HSE06 predicts that HgCs2S (Fm-3m) has a calculated minimum direct band gap of 2.69 eV and a bandgap calculated with spin–orbit coupling (SOC) of 2.37 eV.

r²SCAN+rVV10 predicts that BaGe2NbN5 (P2_1/c) has a calculated minimum direct band gap of 3.19 eV.

r²SCAN+U+rVV10 gives IrNiCl5 (P-3) a calculated minimum direct band gap of 1.91 eV.

r²SCAN+U predicts that VCu3O5 (P-1) has a calculated minimum direct band gap of 0.51 eV.

HSE06 gives Co2MnO6H (Cm) a calculated minimum direct band gap of 1.62 eV.

HSE06 gives Fr2HgO2 (I4/mmm) a calculated minimum direct band gap of 3.24 eV and a bandgap calculated with spin–orbit coupling (SOC) of 3.08 eV.

HSE06 gives Mg2SbI (I-42d) a calculated minimum direct band gap of 2.44 eV.

HSE06 predicts that MgTeO3 (R-3) has a calculated minimum direct band gap of 4.96 eV.